Simulation summary

an isolated pair of neutral F and Tl atoms, lowest electronic state found, head-on collision, by centre-of-mass energy; scalar-relativistic PBE0 (remark: not checked against measurements); distance of closest approach at 300 eV: 0.739 Å; distance of closest approach at 1000 eV: 0.520 Å; distance of closest approach at 3000 eV: 0.3527 Å
an isolated pair of neutral Sc and Pb atoms, lowest electronic state found, head-on collision, by centre-of-mass energy; scalar-relativistic LDA (remark: not checked against measurements; lacks spin-orbit coupling, which matters here); distance of closest approach at 1 eV: 2.000 Å; distance of closest approach at 3 eV: 1.896 Å; distance of closest approach at 10 eV: 1.699 Å; distance of closest approach at 30 eV: 1.458 Å; distance of closest approach at 100 eV: 1.157 Å
pair of neutral Li and Ge atoms in vacuum, lowest electronic state found, head-on collision, by centre-of-mass energy; scalar-relativistic MP2 (remark: not checked against measurements); distance of closest approach at 1 eV: 1.646 Å; distance of closest approach at 3 eV: 1.502 Å; distance of closest approach at 10 eV: 1.204 Å; distance of closest approach at 30 eV: 0.911 Å; distance of closest approach at 100 eV: 0.654 Å; distance of closest approach at 300 eV: 0.4502 Å
pair of neutral H and Y atoms in vacuum, lowest electronic state found, head-on collision, by centre-of-mass energy; scalar-relativistic Hartree-Fock (remark: not checked against measurements); distance of closest approach at 1000 eV: 0.1793 Å; distance of closest approach at 3000 eV: 0.0947 Å
an isolated pair of neutral H and Si atoms, lowest electronic state found, head-on collision, by centre-of-mass energy; scalar-relativistic Hartree-Fock (remark: not checked against measurements); distance of closest approach at 1 eV: 1.071 Å; distance of closest approach at 3 eV: 0.993 Å; distance of closest approach at 10 eV: 0.837 Å; distance of closest approach at 30 eV: 0.637 Å; distance of closest approach at 100 eV: 0.3855 Å; distance of closest approach at 300 eV: 0.2199 Å
an isolated pair of neutral Sb and Te atoms, lowest electronic state found, head-on collision, by centre-of-mass energy; scalar-relativistic ωB97M-V (remark: not checked against measurements); distance of closest approach at 1 eV: 2.054 Å; distance of closest approach at 3 eV: 1.971 Å; distance of closest approach at 10 eV: 1.799 Å; distance of closest approach at 30 eV: 1.565 Å; distance of closest approach at 100 eV: 1.266 Å; distance of closest approach at 300 eV: 1.008 Å
pair of neutral He and Ti atoms in vacuum, lowest electronic state found, head-on collision, by centre-of-mass energy; scalar-relativistic Hartree-Fock (remark: not checked against measurements); distance of closest approach at 1000 eV: 0.2104 Å; distance of closest approach at 3000 eV: 0.1082 Å
an isolated pair of neutral As and Ba atoms, lowest electronic state found, head-on collision, by centre-of-mass energy; scalar-relativistic Hartree-Fock (remark: not checked against measurements); distance of closest approach at 1 eV: 2.379 Å; distance of closest approach at 3 eV: 2.149 Å; distance of closest approach at 10 eV: 1.844 Å; distance of closest approach at 30 eV: 1.542 Å; distance of closest approach at 100 eV: 1.215 Å; distance of closest approach at 300 eV: 0.931 Å
pair of neutral Pt and Pb atoms in vacuum, lowest electronic state found, head-on collision, by centre-of-mass energy; scalar-relativistic CCSD(T) (remark: not checked against measurements; lacks spin-orbit coupling, which matters here); distance of closest approach at 1 eV: 1.937 Å; distance of closest approach at 3 eV: 1.881 Å; distance of closest approach at 10 eV: 1.753 Å; distance of closest approach at 30 eV: 1.569 Å; distance of closest approach at 100 eV: 1.311 Å
an isolated pair of neutral Ne and Br atoms, lowest electronic state found, head-on collision, by centre-of-mass energy; scalar-relativistic LDA (remark: not checked against measurements); distance of closest approach at 1 eV: 1.973 Å; distance of closest approach at 3 eV: 1.729 Å; distance of closest approach at 10 eV: 1.423 Å; distance of closest approach at 30 eV: 1.136 Å; distance of closest approach at 100 eV: 0.875 Å; distance of closest approach at 300 eV: 0.664 Å
an isolated pair of neutral Ni and Sb atoms, lowest electronic state found, head-on collision, by centre-of-mass energy; scalar-relativistic r2SCAN (remark: not checked against measurements); distance of closest approach at 1000 eV: 0.623 Å; distance of closest approach at 3000 eV: 0.4497 Å
pair of neutral Ca and Se atoms in vacuum, lowest electronic state found, head-on collision, by centre-of-mass energy; scalar-relativistic CCSD(T) (remark: not checked against measurements); distance of closest approach at 1 eV: 1.905 Å; distance of closest approach at 3 eV: 1.815 Å; distance of closest approach at 10 eV: 1.619 Å; distance of closest approach at 100 eV: 1.047 Å; distance of closest approach at 300 eV: 0.781 Å; distance of closest approach at 1000 eV: 0.535 Å
pair of neutral O and Ge atoms in vacuum, lowest electronic state found, head-on collision, by centre-of-mass energy; scalar-relativistic CCSD(T) (remark: not checked against measurements); distance of closest approach at 1 eV: 1.243 Å; distance of closest approach at 3 eV: 1.212 Å; distance of closest approach at 10 eV: 1.133 Å; distance of closest approach at 30 eV: 1.005 Å; distance of closest approach at 100 eV: 0.806 Å; distance of closest approach at 300 eV: 0.591 Å
an isolated pair of neutral C and Mn atoms, lowest electronic state found, head-on collision, by centre-of-mass energy; scalar-relativistic MP2 (remark: not checked against measurements; far from CCSD(T), as second order isn't enough); distance of closest approach at 3 eV: 1.161 Å; distance of closest approach at 10 eV: 1.038 Å
pair of neutral P and La atoms in vacuum, lowest electronic state found, head-on collision, by centre-of-mass energy; scalar-relativistic MP2 (remark: not checked against measurements); distance of closest approach at 1 eV: 1.843 Å; distance of closest approach at 30 eV: 1.409 Å; distance of closest approach at 100 eV: 1.121 Å; distance of closest approach at 300 eV: 0.829 Å; distance of closest approach at 1000 eV: 0.574 Å
pair of neutral K and Cr atoms in vacuum, lowest electronic state found, head-on collision, by centre-of-mass energy; scalar-relativistic PBE0 (remark: not checked against measurements); distance of closest approach at 1 eV: 2.183 Å; distance of closest approach at 3 eV: 1.876 Å; distance of closest approach at 10 eV: 1.530 Å; distance of closest approach at 30 eV: 1.237 Å; distance of closest approach at 100 eV: 0.932 Å; distance of closest approach at 300 eV: 0.703 Å